Calculated properties

β-PbF2(111) surface, ligand transfer F* + AlCl(CH3)2 → Cl* + AlF(CH3)2, which hands Cl to a top Pb atom (originally bonded to 7 F), periodic surface cell, 1.35 nm² in area
functional: HSE06-D3(BJ)//r²SCAN+rVV10
remark: not checked against measurements
E(most strongly bound state found) − E(separated reactants): -2.65 eV

bare In0.5Ga0.5As(110) surface, surface In atom (bonded to 2 As, and to F and Cl of the adsorbate; 0.7 Å below the adsorbate-free surface's top heavy atom) beside reacted ClF3 (split into Cl (on As and In), F (on Ga), F (on In) and F (on Ga and In)), adsorption density 0.69 nm⁻²
functional: HSE06 ΔSCF on r²SCAN+rVV10 geometries
remark: its lab check passed, but had no case like this; the alloy is an ordered stand-in; its calibration, in a metal, may not carry over; other products may be lower
In 3d5/2 BE (vs. E_vac of the adsorbate-free surface, one-point calibration to experiment): 449.63 eV

a-Al2O3 with OH coverage of 7.2 nm⁻², N atom (bonded to C and W; accepting an H bond from O) of intact adsorbed W(NtBu)2(NMe2)2, adsorption density 0.45 nm⁻²
functional: PBEsol ΔSCF on r²SCAN+rVV10 geometries
remark: its lab check passed, but had no case like this; one small patch, and a learned potential made the glass; the surface is metastable, as it has a lower form; at best metastable, as a reacted form is lower
N 1s BE (vs. E_vac of the adsorbate-free surface, one-point calibration to experiment): 402.48 eV

Ir(111)-(2×2)-O (θ = 1/4, fcc sites), O atom (in C4CrO4; bonded to C, and to Ir of the surface) of reacted Cr(CO)6 (split into C4CrO4 (on Ir), CO2 (with O from the slab, with no bond to the surface) and CO (on Ir)), adsorption density 0.98 nm⁻²
functional: r²SCAN ΔSCF on r²SCAN+rVV10 geometries
remark: its lab check passed, but had no case like this; other products may be lower
O 1s binding energy (referenced to the Fermi level, calibrated to one measured line): 531.41 eV